Calculations on the aqueous cleavage of the In-O bond of InF2(H2O)-OIn(OH)2(H2O) (a cluster model of In2O3) by HF with H3O⁺ (3 further explicit waters, etchant at 1 mol/L, its parts already together, a path on which the metal first binds the new group) with B3LYP-D4/C-PCM (remark: this method missed its lab check; rough, as its top isn't a saddle; the metal has fewer neighbors than in many solids, so may react far more easily than its film; the metal may hold too few waters; ωB97M-V's barriers on metals are below measured ones; forms with a further bridge, which can be much lower, were left out) yield a Gibbs energy rise at 25 °C (between the two points that set ωB97M-V's barrier) of 44.7 kJ/mol.
With B3LYP-D4/C-PCM, we obtain for the aqueous oxidation of the Si-C bond of Si(OH)3-CH2SiH3 (a cluster model of SiC or SiCO) by H2O2 with F⁻ (3 further explicit waters, etchant at 1 mol/L, its parts already together, multistep oxidation) (remark: this method missed its lab check) a Gibbs energy rise at 25 °C (between the two points that set ωB97M-V's barrier) of 147.1 kJ/mol.
With B3LYP-D4/C-PCM, we obtain for Si–O bond scission in aqueous Si(OH)2F-OSiH3, a molecular model of SiO2, by H2O with the aid of H2SO4 (3 further explicit waters, etchant at 1 mol/L, its parts already together, associative path) (remark: this method missed its lab check) a Gibbs energy rise at 25 °C (between the two points that set ωB97M-V's barrier) of 63.0 kJ/mol.
Calculations on Si–O bond cleavage in the silicon oxynitride cluster model Si(NH2)2(OH)-OSiH3 by OH⁻ in aqueous solution (3 further explicit waters, etchant at 1 mol/L, associative path) with B3LYP-D4/C-PCM (remark: this method missed its lab check) yield a Gibbs energy rise at 25 °C (between the two points that set ωB97M-V's barrier) of 72.7 kJ/mol.
Calculations on the aqueous cleavage of the Hf-O bond of Hf(OH)3-OZr(OH)3 (a cluster model of doped or mixed HfO2) by H2O2 (keeping its O-O bond) (3 further explicit waters, etchant at 1 mol/L, a path on which the metal first binds the new group) with B3LYP-D4/C-PCM (remark: this method missed its lab check; the metal has fewer neighbors than in many solids, so may react far more easily than its film; the metal may hold too few waters; ωB97M-V's barriers on metals are below measured ones; forms with a further bridge, which can be much lower, were left out) yield a Gibbs energy rise at 25 °C (between the two points that set ωB97M-V's barrier) of 50.0 kJ/mol.
With B3LYP-D4/C-PCM, we obtain for aqueous-phase Si-N cleavage by HF + H3PO4 in SiF3-N(SiH3)2 (SiN cluster model) (3 further explicit waters, etchant at 1 mol/L, its parts already together, associative path) (remark: this method missed its lab check; ωB97M-V's Si-N barriers are far below those from measured etch rates) a Gibbs energy rise at 25 °C (between the two points that set ωB97M-V's barrier) of 53.3 kJ/mol.
Calculations on Si-O bond breaking by H3PO4(aq) in SiO2 modeled as a Si(OSiH3)(OH)2-OH cluster (3 further explicit waters, etchant at 1 mol/L, associative path) with B3LYP-D4/C-PCM (remark: this method missed its lab check) yield a Gibbs energy rise at 25 °C (between the two points that set ωB97M-V's barrier) of 59.0 kJ/mol.
Calculations on the oxidative attack of HO2⁻ on the Si–Si bond of the Si(OH)3–SiH3 cluster model of Si in water (3 further explicit waters, etchant at 1 mol/L, multistep oxidation) with B3LYP-D4/C-PCM (remark: this method missed its lab check) yield a Gibbs energy rise at 25 °C (between the two points that set ωB97M-V's barrier) of 38.8 kJ/mol.
With B3LYP-D4/C-PCM, we obtain for the aqueous cleavage of the Ge-H bond of GeH(GeH3)2-H (a cluster model of germanium) by OH⁻ with N(CH3)4⁺ (3 further explicit waters, etchant at 1 mol/L, its parts already together, direct path with no adduct) (remark: this method missed its lab check; rough, as its top isn't a saddle; ωB97M-V's barriers for Ge and SiGe are far above those from measured etch rates) a Gibbs energy rise at 25 °C (between the two points that set ωB97M-V's barrier) of 129.8 kJ/mol.
With B3LYP-D4/C-PCM, we obtain for OH⁻ attack on Ge(GeH3)2(SiH3)–H (molecular model of SiGe) in water with rupture of the Ge–H bond (3 further explicit waters, etchant at 1 mol/L, direct path with no adduct) (remark: this method missed its lab check; ωB97M-V's barriers for Ge and SiGe are far above those from measured etch rates) a Gibbs energy rise at 25 °C (between the two points that set ωB97M-V's barrier) of 126.3 kJ/mol.
With B3LYP-D4/C-PCM, we obtain for Si-O bond breaking by NH3(aq) in SiO2 modeled as a SiF3-OSiH3 cluster (3 further explicit waters, etchant at 1 mol/L, associative path) (remark: this method missed its lab check) a Gibbs energy rise at 25 °C (between the two points that set ωB97M-V's barrier) of 84.2 kJ/mol.
With B3LYP-D4/C-PCM, we obtain for acid hydrolysis of the Si–N bond in the silicon nitride cluster model SiF3-NHSiH3 by H3O⁺ in aqueous solution (3 further explicit waters, etchant at 1 mol/L, associative path) (remark: this method missed its lab check; probably too high, as the hydronium must stay beside the bond; ωB97M-V's Si-N barriers are far below those from measured etch rates) a Gibbs energy rise at 25 °C (between the two points that set ωB97M-V's barrier) of 51.0 kJ/mol.
Calculations on Sc-O bond breaking by H3PO4(aq) in Sc2O3 modeled as a Sc(OH)F(H2O)-OSc(OH)2(H2O) cluster (3 further explicit waters, etchant at 1 mol/L, a path on which the metal first binds the new group) with B3LYP-D4/C-PCM (remark: this method missed its lab check; rough, as its top isn't a saddle; the metal has fewer neighbors than in many solids, so may react far more easily than its film; the metal may hold too few waters; ωB97M-V's barriers on metals are below measured ones; forms with a further bridge, which can be much lower, were left out) yield a Gibbs energy rise at 25 °C (between the two points that set ωB97M-V's barrier) of 21.0 kJ/mol.
With B3LYP-D4/C-PCM, we obtain for the reaction GeH(SiH3)2-H + F⁻ (Ge-H cleavage, aqueous, SiGe cluster model) (3 further explicit waters, etchant at 1 mol/L, direct path with no adduct) (remark: this method missed its lab check; ωB97M-V's barriers for Ge and SiGe are far above those from measured etch rates) a Gibbs energy rise at 25 °C (between the two points that set ωB97M-V's barrier) of 197.0 kJ/mol.
With B3LYP-D4/C-PCM, we obtain for the aqueous cleavage of the Si-O bond of SiF2-O in the ring SiF2O(SiH2O)4 (a cluster model of SiO2) by water (3 further explicit waters, in pure water, associative path) (remark: this method missed its lab check) a Gibbs energy rise at 25 °C (between the two points that set ωB97M-V's barrier) of 41.3 kJ/mol.
Calculations on the Ga-As hydrolysis step in acidic wet etching of GaAs (modeled by the Ga(OH)2(H2O)-AsH2 cluster) with aqueous H3O⁺ (4 further explicit waters, etchant at 1 mol/L, hydrolysis) with B3LYP-D4/C-PCM (remark: this method missed its lab check; the metal has fewer neighbors than in many solids, so may react far more easily than its film; the metal may hold too few waters; ωB97M-V's barriers on metals are below measured ones) yield a Gibbs energy rise at 25 °C (between the two points that set ωB97M-V's barrier) of 71.6 kJ/mol.